At the DFT-r2SCAN level, orthorhombic Ge2Ni5SiY [#63] shows a magnetization M of 0.00 μ_B/atom.

According to DFT-r2SCAN, tetragonal MoSi2Ti2 [#127] has a magnetization M of 0.00 μ_B/atom.

At the DFT-PBE level, rhombohedral CuP2Sn2 [#166] shows a magnetization M of 0.00 μ_B/atom.

According to r2SCAN+U, triclinic F3FeNa [#2] has a magnetization M of 0.80 μ_B/atom.

According to DFT-HSE06, cubic CsF3Sr [#221] has a magnetization M of 0.00 μ_B/atom.

At the DFT-r2SCAN level, LuMn2C2 [P-3m1] shows a magnetization M of 0.00 μ_B/atom.

According to r2SCAN+rVV10, Ag2TcBr6 [R-3] has a magnetization M of 0.00 μ_B/atom.

According to DFT-PBE, tetragonal Ga2HgLuZr [#136] has a magnetization M of 0.00 μ_B/atom.